Calculated properties

| formula | symmetry | system | theory | remark | result |
|---|---|---|---|---|---|
| AlB4N5 | I-4 | at 6 GPa | PET-OMAD-S (machine-learned potential) | - | average lattice thermal conductivity at 300 K 178.8 W/m-K; κ_L (⊥ c, 300 K) 180.3 W/m-K; c-axis phonon thermal conductivity κ_ph at T = 300 K 175.8 W/m-K; average κ_L at 300 K (isotopically pure) 191.3 W/m-K |
| ordered ZrS1.5Te0.5 | Pm | - | r2SCAN | doubtful: it includes the strain energy of another functional's geometry | heat of formation -1.62 eV atom⁻¹ |